DFT results

| Formula | System | Theory | Remark | Result |
|---|---|---|---|---|
| decomposition of adsorbed Al(acac)(CH3) to adsorbed Al(CH3) and an adsorbed acetylacetonate ligand on the Al/Sc-terminated (111) surface of Al3Sc | acac: acetylacetonate | harmonic transition-state theory on RPBE//rev-vdW-DF2 | DFT didn't follow the whole path | decadic logarithm of the forward rate coefficient in s⁻¹ at 200 °C 6.7; decadic logarithm of the forward rate coefficient in s⁻¹ at 300 °C 7.7; decadic logarithm of the forward rate coefficient in s⁻¹ at 400 °C 8.4; log10 of the reverse rate constant in s⁻¹ at 300 °C, per site at unit coverages 4.9 |
| reaction OH* → H* + O* on Si-terminated tetragonal MoSi2(112) precovered with 7.3 O per nm² | simulation cell of 1.24 nm² in the surface plane | harmonic transition-state theory on r2SCAN+rVV10//rev-vdW-DF2 | the same calculation in rev-vdW-DF2 missed its lab check on clean surfaces' barriers; the surface itself rearranges; the layer rearranges into a lower form than its reference; the layer has a lower arrangement that the search missed; counts from the reactant's rearranged layer; may include a further rebuilding of the surface | decadic logarithm of the forward rate coefficient in s⁻¹ at 200 °C 8.5; decadic logarithm of the forward rate coefficient in s⁻¹ at 300 °C 9.3; decadic logarithm of the forward rate coefficient in s⁻¹ at 400 °C 9.8; log10 of the reverse rate constant in s⁻¹ at 300 °C, per site at unit coverages -1.9 |
| *CHCHCHCHCHCH → *CHCHCHCHCHC + *H over Ni(111) | - | harmonic transition-state theory on optB88-vdW//rev-vdW-DF2 | the same calculation in rev-vdW-DF2 missed its lab check on barriers | decadic logarithm of the forward rate coefficient in s⁻¹ at 200 °C 7.5; decadic logarithm of the forward rate coefficient in s⁻¹ at 300 °C 8.5; decadic logarithm of the forward rate coefficient in s⁻¹ at 400 °C 9.3; log10 of the reverse rate constant in s⁻¹ at 300 °C, per site at unit coverages 7.9 |
| dissociation of adsorbed Ta(C2H4)(CH3)3Cl into adsorbed Ta(CH3)3Cl and C2H4 on the Al-terminated Al3Ta(110) surface | - | harmonic transition-state theory on RPBE//rev-vdW-DF2 | a lower path, on which other bonds change too, may exist | decadic logarithm of the forward rate coefficient in s⁻¹ at 200 °C 1.3; decadic logarithm of the forward rate coefficient in s⁻¹ at 300 °C 3.7; decadic logarithm of the forward rate coefficient in s⁻¹ at 400 °C 5.4; log10 of the reverse rate constant in s⁻¹ at 300 °C, per site at unit coverages -4.0 |
| IrCl2(a) + H(a) → IrCl(a) + HCl(a) step at the silicon-terminated (011) plane of IrSi (indexed with b < a < c) | - | harmonic transition-state theory on RPBE//rev-vdW-DF2 | - | base-10 logarithm of the per-site forward rate constant in s⁻¹ at 200 °C and unit coverages 6.0; base-10 logarithm of the per-site forward rate constant in s⁻¹ at 300 °C and unit coverages 7.3; base-10 logarithm of the per-site forward rate constant in s⁻¹ at 400 °C and unit coverages 8.2; log10 of the reverse rate constant in s⁻¹ at 300 °C, per site at unit coverages 12.0 |
| surface reaction SiF3CH3_ads → CH3_ads + SiF3_ads over Mo(110) | - | harmonic transition-state theory on optB88-vdW//rev-vdW-DF2 | the same calculation in rev-vdW-DF2 missed its lab check on barriers; the saddle is mainly another motion than the bond's breaking | decadic logarithm of the forward rate coefficient in s⁻¹ at 200 °C 5.7; decadic logarithm of the forward rate coefficient in s⁻¹ at 300 °C 6.6; decadic logarithm of the forward rate coefficient in s⁻¹ at 400 °C 7.2; log10 of the reverse rate constant in s⁻¹ at 300 °C, per site at unit coverages -0.7; log10 of the reactive sticking coefficient at 300 °C -5.5 |
| ligand dissociation step CpAl(N(CH3)2) → Al(N(CH3)2) + Cp on RhAl(110) (Al/Rh-terminated, all species adsorbed) | - | harmonic transition-state theory on rev-vdW-DF2 | this method missed its lab check on barriers; no saddle, and the path may rise further | decadic logarithm of the forward rate coefficient in s⁻¹ at 200 °C 12.8; decadic logarithm of the forward rate coefficient in s⁻¹ at 300 °C 12.7; decadic logarithm of the forward rate coefficient in s⁻¹ at 400 °C 12.6; log10 of the reverse rate constant in s⁻¹ at 300 °C, per site at unit coverages 10.2 |
| *CH3CH(CH3)OH → *CH3CH(CH2)OH + *H over Cu(111) | - | harmonic transition-state theory on RPBE//rev-vdW-DF2 | the reactant is unbound in this method, so this means little | decadic logarithm of the forward rate coefficient in s⁻¹ at 200 °C -5.1; decadic logarithm of the forward rate coefficient in s⁻¹ at 300 °C -2.1; decadic logarithm of the forward rate coefficient in s⁻¹ at 400 °C 0.0 |
| the reaction cyclo[C(C(C)(CH3))CCC(CH)CHCH]* + O* → cyclo[C(C(C)(CH3))CCC(C)CHCH]* + OH* on Ru(0001) | - | harmonic transition-state theory on RPBE//rev-vdW-DF2 | - | base-10 logarithm of the per-site forward rate constant in s⁻¹ at 200 °C and unit coverages -3.1; base-10 logarithm of the per-site forward rate constant in s⁻¹ at 300 °C and unit coverages -0.2; base-10 logarithm of the per-site forward rate constant in s⁻¹ at 400 °C and unit coverages 1.9; log10 of the reverse rate constant in s⁻¹ at 300 °C, per site at unit coverages 4.5 |
| the reaction CHC* → C2* + H* on W(110) | - | harmonic transition-state theory on rev-vdW-DF2 | this method missed its lab check on barriers | decadic logarithm of the forward rate coefficient in s⁻¹ at 200 °C 3.8; decadic logarithm of the forward rate coefficient in s⁻¹ at 300 °C 5.5; decadic logarithm of the forward rate coefficient in s⁻¹ at 400 °C 6.7; log10 of the reverse rate constant in s⁻¹ at 300 °C, per site at unit coverages 3.4 |
| MoF6* dissociation to MoF5* and F* on the Mo/N termination of β-Mo2N(001) | - | harmonic transition-state theory on optB88-vdW//rev-vdW-DF2 | the same calculation in rev-vdW-DF2 missed its lab check on barriers; the barrier may be too low, as DFT didn't follow the whole path | decadic logarithm of the forward rate coefficient in s⁻¹ at 200 °C 10.3; decadic logarithm of the forward rate coefficient in s⁻¹ at 300 °C 10.6; decadic logarithm of the forward rate coefficient in s⁻¹ at 400 °C 10.9; log10 of the reverse rate constant in s⁻¹ at 300 °C, per site at unit coverages -7.9; log10 of the reactive sticking coefficient at 300 °C 0.0 |
| SiCl3N(C(CH3)(NCH(CH3)2))(CH(CH3)2)* decomposition to SiCl3* and iPr-amd* on CoSi(100) with Co/Si termination | iPr-amd: N,N'-diisopropylacetamidinate | harmonic transition-state theory on rev-vdW-DF2 | this method missed its lab check on barriers; a lower, chelated state may have been missed; only an estimate, as no saddle converged; further bonds break past the saddle | decadic logarithm of the forward rate coefficient in s⁻¹ at 200 °C 4.5; decadic logarithm of the forward rate coefficient in s⁻¹ at 300 °C 5.7; decadic logarithm of the forward rate coefficient in s⁻¹ at 400 °C 6.5 |
| surface reaction between Al(CH3)3Cl* and Rh(PF3)2* giving Rh(CH3)(PF3)2* and Al(CH3)2Cl* on rhodium (211) | - | harmonic transition-state theory on rev-vdW-DF2 | this method missed its lab check on barriers; a pose with a barely broken bond is lower; only an estimate, as no saddle converged | base-10 logarithm of the per-site forward rate constant in s⁻¹ at 200 °C and unit coverages 2.6; base-10 logarithm of the per-site forward rate constant in s⁻¹ at 300 °C and unit coverages 4.2; base-10 logarithm of the per-site forward rate constant in s⁻¹ at 400 °C and unit coverages 5.3 |
| the reaction Ti(cyclo[CCHCHCHCH])(Cp)* → Ti(Cp)* + cyclo[CCHCHCHCH]* on Si-terminated TiSi(210) (axes b < c < a) | - | harmonic transition-state theory on optB88-vdW//rev-vdW-DF2 | the same calculation in rev-vdW-DF2 missed its lab check on barriers | decadic logarithm of the forward rate coefficient in s⁻¹ at 200 °C 8.6; decadic logarithm of the forward rate coefficient in s⁻¹ at 300 °C 9.3; decadic logarithm of the forward rate coefficient in s⁻¹ at 400 °C 9.8; log10 of the reverse rate constant in s⁻¹ at 300 °C, per site at unit coverages 10.1 |
| *Al(N(CH3)2)3 + *CuI → *Al(N(CH3)2)3I + *Cu over θ-CuAl2(001) (Al-terminated) | - | harmonic transition-state theory on RPBE//rev-vdW-DF2 | the saddle is only one stage's, and another may be higher; DFT didn't follow the whole path | base-10 logarithm of the per-site forward rate constant in s⁻¹ at 200 °C and unit coverages -3.5; base-10 logarithm of the per-site forward rate constant in s⁻¹ at 300 °C and unit coverages -0.9; base-10 logarithm of the per-site forward rate constant in s⁻¹ at 400 °C and unit coverages 1.0 |
| reaction Al(CH3)2(Cp)* → Al(CH3)(Cp)* + CH3* on Al/Ir-terminated IrAl(110) | - | harmonic transition-state theory on r2SCAN+rVV10//rev-vdW-DF2 | the same calculation in rev-vdW-DF2 missed its lab check on barriers; close to its periodic image, so may depend on the cell's size | decadic logarithm of the forward rate coefficient in s⁻¹ at 200 °C 10.7; decadic logarithm of the forward rate coefficient in s⁻¹ at 300 °C 11.1; decadic logarithm of the forward rate coefficient in s⁻¹ at 400 °C 11.4; log10 of the reverse rate constant in s⁻¹ at 300 °C, per site at unit coverages 7.7; log10 of the reactive sticking coefficient at 300 °C 0.0 |